Calculated properties

otherwise H-covered Si(110), reaction GeH4(g) → GeH3* + H* (dissociative adsorption) at two bonded surface atoms (bare Si and bare Si), 1.25 nm² cell / r²SCAN+rVV10 (remark: this method missed its lab check on barriers) / barrier height referenced to the adsorbed state: 0.44 eV / transition-state energy relative to the separated reactants: 0.05 eV / reverse reaction barrier: 2.54 eV / overall activation energy, largest rise from any state to a later one: 0.44 eV
2H-molybdenum ditelluride (P6_3/mmc), substitutional boron impurity at the tellurium site (BTe) / HSE06 / d_min(B–Mo), q = 0: 2.10 angstrom / off-centre displacement of the B atom at charge 0: 1.15 angstrom
reaction Ru(CH3)Cp(CO)* → Ru(CH3)(CO)* + (Cp)* on Ru(0001) / RPBE//rev-vdW-DF2 (remark: this method puts whole depositions too far uphill) / reaction energy for separately adsorbed reactants and products: -0.58 eV
Lu-substituted wurtzite GaN (8.33% cation-site substitution), (0001) film at +3% biaxial strain, one quasi-random Ga44Lu4N48 cell / r2SCAN (remark: not checked against measurements) / static dielectric constant perpendicular to c at fixed strain: 10.94 / low-frequency dielectric constant for E ∥ c, clamped cell: 11.95
aqueous speciation reaction [NbOF3(H2O)2] + HF = [NbF4(OH)(H2O)] + H2O / ωB97M-V/SMD//B3LYP-D4 with 12 explicit outer waters plus a DLPNO-CCSD(T) correction found without them (remark: not checked against measurements, and ωB97M-V/SMD's mean absolute error on binding constants is 1.8 log units; a species often fell apart among outer waters) / log10(K_eq) at T = 25 °C: -6.0
YAl3N4 (Cm), substitutional carbon impurity at the yttrium site (CY), an ordered alloy / G0W0@r²SCAN + r²SCAN relaxation energies (remark: the host's gap may be too narrow; not converged with the cell's size; not checked against measurements) / transition level ε(+/-) measured from the VBM: 3.00 eV
4H-silicon carbide (P6_3mc), substitutional lead impurity at the silicon site (PbSi), 4H polytype, hexagonal (h) Si site, neutral, 1e20 defects/cm³, averaged over directions / r²SCAN + T-matrix and Boltzmann transport (remark: this method missed its lab check) / LTC at room temperature with the defect modelled solely by its mass difference ΔM: 134 W m-1 K-1 / κ_L (300 K, defect IFC perturbation only): 317 W m-1 K-1
gas-phase reaction SiMe3(NEt2) + NH3 → SiMe2(NH2)(NEt2) + CH4 / ωB97M-V//PBE0-D3(BJ) (remark: not checked against measurements; the barrier from the reactants' complex may be much higher) / single-step enthalpy barrier at 298 K from separated reactants: 212.2 kJ/mol / single-step Gibbs energy of the transition state relative to separated reactants at 298 K and 1 bar: 261 kJ/mol / single-step Gibbs energy of the transition state relative to separated reactants at 500 K and 1 bar: 294 kJ/mol / single-step Gibbs energy of the transition state relative to separated reactants at 700 K and 1 bar: 326 kJ/mol
β-Si3N4(0001) terminated with 6.0 NH2 and 6.0 NH groups per nm², reaction N-H* + Si(nPr)Cl3 → N-Si(nPr)Cl2* + HCl (first ligand exchange), 1.50 nm² cell / r²SCAN+rVV10 (remark: this method missed its lab check on barriers; other bonds change too) / barrier for the back reaction of the adsorbed products: 1.21 eV / ΔE‡_overall, largest rise from any state to a subsequent one, desorption step included: 1.05 eV
Ga dangling bond (backed by three As) with Si in place of the Ga near the interface of Al2O3 on In0.5Ga0.5As(110), 0.8 Å into the In0.5Ga0.5As from interface 2, the lower (110) face of In0.5Ga0.5As against Al2O3 / HISS (remark: one site in one model; shallow levels aren't counted) / equilibrium trap charge state with the Fermi level at E_v of In0.5Ga0.5As: 2 e / equilibrium charge state with E_F at the conduction band edge of In0.5Ga0.5As: 0.00 e
a-In–Ga–Zn–O with cation ratio In:Ga:Zn = 3:1:1, O atom (neighbours In at 2.06 Å (which has 7 O), In at 2.09 Å (6 O), In at 2.15 Å (5 O)), defect-free, quenched sample 1, 1 eV broadening, energy scale calibrated to ZnO's measured peak / r²SCAN with half a core hole (remark: such values missed their lab check; a learned potential made the glass) / X-ray absorption onset E_onset at the O K edge (0.25 Mb criterion): 530.83 eV / center of mass of the O K-edge XAS spectrum between 528 and 548 eV: 538.39 eV / position of the 1st of 4 absorption peaks at the O K edge: 533.0 eV / energy of the 2nd of 4 peaks in the O K-edge XANES: 537.8 eV / O K-edge absorption peak energy (3rd of 4 peaks): 540.7 eV / position of the 4th of 4 absorption peaks at the O K edge: 547.1 eV
elementary step *N(CH3)2 + *CH3OH → *HN(CH3)2 + *CH3O on the Mo(321) surface / optB88-vdW//rev-vdW-DF2 (remark: not checked against measurements) / reaction energy for separately adsorbed reactants and products: -0.57 eV